First-principles data

Compound	Functional	Remark	Thermochemical threshold energy at 0 K [eV]
the gas-phase ion-pair formation e⁻ + Sb(OH)3 → Sb(OH)2⁺ + OH⁻ + e⁻	B2GP-PLYP-D3(BJ)//ωB97X-D3(BJ)	not checked against measurements	9.44
gas-phase ion-pair formation e⁻ + RuMe(CO)2 → Ru(CO)2⁺ + CH3⁻ + e⁻	r2SCAN-D4//ωB97X-D3(BJ)	not checked against measurements	9.87
dissociative electron attachment to gas-phase RuO₂I₂ yielding O⁻ and RuOI₂	ωB97M-V//ωB97X-D3(BJ)	not checked against measurements; unsure, as CCSD(T) disagrees; a ground state's spin is unsure	2.34
gas-phase dissociative electron attachment e⁻ + GeH3Ph → GeH2Ph + H⁻	r2SCAN-D4//ωB97X-D3(BJ)	not checked against measurements	2.69